Calculated properties

CsIF2 (R-3m)
functional: DFT (PBEsol)
formation energy per atom: -1.93 eV per atom

GaBP2 (R3m)
functional: DFT (PBE)
formation energy per atom: -0.16 eV per atom

Mo4S5Te3 (Pm)
functional: r²SCAN+rVV10
remark: doubtful: it includes the strain energy of another functional's geometry
formation energy per atom: -0.71 eV per atom

ZnPt2In3 (R3m)
functional: DFT (PBEsol)
remark: doubtful: it includes the strain energy of another functional's geometry
formation energy per atom: -0.40 eV per atom

Ti3Co3GeSi2 (P-6)
functional: AM05
formation energy per atom: -0.82 eV per atom

Pt3CuAl4 (R3)
functional: MACE-MPA-0 (machine-learned potential)
formation energy per atom: -0.87 eV per atom

TaVN2 (P-6)
functional: PW91
formation energy per atom: -1.33 eV per atom

BaCu (Pm-3m)
functional: DFT (PBE)
formation energy per atom: 0.06 eV per atom

LiGa2 (Fm-3m)
functional: DFT (PBE)
formation energy per atom: -0.03 eV per atom

calcite-type ScBO3
functional: MACE-MPA-0 (machine-learned potential)
formation energy per atom: -3.18 eV per atom

HfSn5N8 (F-43m)
functional: PET-OMAD-S (machine-learned potential)
formation energy per atom: -0.22 eV per atom

ReSSe (P-3m1)
functional: rSCAN
remark: doubtful: it includes the strain energy of another functional's geometry
formation energy per atom: -0.22 eV per atom